First-principles data

Compound; Symmetry; System; experimental value; Theory; Remark; Result
HgZn4SeTe4; Cm; -; -; PET-OMat-S (machine-learned potential); -; atomic volume 29.7 A^3/atom
(010) Zr6C2O surface; No. 58; 11.3 Å film; -; r2SCAN meta-GGA; -; DOS within ~0.2 eV of EF 0.782 states/eV per atom
(010) Ca2VO4 surface; No. 55; 4.6 Å film; -; HSEsol; -; largest on-site spin moment 0.866 μ_B
ScZr6N8; No. 225; neutral N-site vacancy (6-fold site), 30-atom cell, from the pure elements; -; r2SCAN meta-GGA; -; E_form 4.38 eV
Sr3Cu2Fe2As4; No. 164; neutral As-on-Fe antisite defect, 33-atom cell, from the pure elements; -; r2SCAN meta-GGA; -; E_form 0.82 eV
BaS; R-3m; neutral S interstitial, under +0.8% of biaxial strain in the (111) plane, 32-atom cell; undoped BaS (rock salt, Fm-3m): band gap 3.8 eV; GW (G0W0@r2SCAN); -; "calculated largest eigenvalue gap in the neighborhood of the Fermi level 3.066 eV; calculated electronic gap between occupied and empty levels 3.066 eV"
Ta2Nb10Sn3As; No. 47; Mg incorporated on the Sn sublattice (next to 10 Nb and 2 Ta), 1 in 6; -; HSE06 hybrid DFT; -; energy of substitution 2.22 eV
Ga3N2P; No. 44; -; -; r2SCAN+D3(BJ); -; formation energy per atom -0.46 eV per atom
Sr2IrInO6; C2/m; neutral Sr vacancy, 30-atom cell; -; r2SCAN meta-GGA; doubtful; "DOS within ~0.4 eV of EF 0.265 states/eV per atom; spin polarisation in the vicinity of the Fermi level -95.98 %; total spin magnetic moment of the cell 8 μ_B"
CdHfF6; Fm-3m; (001) surface, 12.6 Å film; -; rev-vdW-DF2; -; calculated minimum direct band gap 5.059 eV
V3AlC2; P63/mmc; -; -; DFT-LDA; -; DOS within ~0.4 eV of EF 0.520 states/eV per atom
Mn2VS4; No. 12; -; -; vdW-DF-cx; doubtful: it includes the strain energy of another functional's geometry; formation energy per atom -0.82 eV per atom